compound, space group, case, theory, remark, result
CoPtNi, Imm2, "+2% biaxial strain in the (001) plane, other dimensions held", PBE, -, mean density of states in a window of roughly ±0.2 eV centred on EF 1.026 states/eV per atom; mean Fermi speed 3.069 10⁵ m/s; spin polarisation in the vicinity of the Fermi level -66.32 %; largest local magnetic moment (spin contribution) 2.014 μ_B; strain energy 12.92 meV atom⁻¹; mean in-plane stress (negative in compression) 8.725 GPa
Ga3Al3N5P, P3m1, "+1% uniaxial strain along [1-100], other dimensions held", PET-MAD-S 1.6 (machine-learned potential), -, "strain energy 1.044 meV atom⁻¹; uniaxial stress (+ tensile, − compressive) 2.752 GPa"
ordered MgSn0.25Ge0.25Si0.5N2, P1, -, HSE06@PBE, -, theoretical bandgap energy 4.2 eV
CsRbSnBr2Cl4, I-4m2, +1.5% shear strain between [100] and [001], PBE, -, mean nearest-neighbour distance 2.806 Å; shortest Cl nearest-neighbour distance 2.485 Å; largest Cl–ligand distance in the first coordination shell 2.485 Å
GaScO3, R3c, -, PBEsol, -, heat of formation -2.7 eV per atom
ordered W0.25Mo0.75S0.75Te1.25, Cm, +2.4% shear strain between [010] and [001], optB88-vdW, -, theoretical bandgap energy 0.5 eV
ordered InSe0.5S0.5, -, ultrathin sheet, PBEsol, doubtful, IP 5.7 eV
Ge2BiSb3Te8, Cm, -, HSE06, -, theoretical bandgap energy 0.0 eV
RuCoIrPtSi8, Pmm2, -, PET-OMat-S (machine-learned potential), -, volume 15 Å³/atom
BaPbO2, P4/mmm, -, PBE, -, CBM effective mass 0.20 mₑ
ordered Ba0.5Ca0.5TiO3, Amm2, -, r2SCAN+rVV10, -, volume 12 Å³/atom
cubic perovskite calcium metastannate, -, -, PBEsol, without LO-TO splitting, ω_max(Γ) 741 1/cm
GaAl2N3, P3m1, -, PBE, without LO-TO splitting, ω_max(Γ) 762 1/cm
Ru3Co, Pmm2, -, BLYP, -, mean density of states in a window of roughly ±0.2 eV centred on EF 1.121 states/eV per atom; mean Fermi speed 3.620 10⁵ m/s; spin polarisation in the vicinity of the Fermi level -0.86 %; largest local magnetic moment (spin contribution) 0.741 μ_B
Pb3AsPO8, R3m, at 2 GPa, vdW-DF-C09, -, CBM effective mass 0.57 mₑ
CaCuOS, Pmmm, -, PBE, -, heat of formation -1.2 eV per atom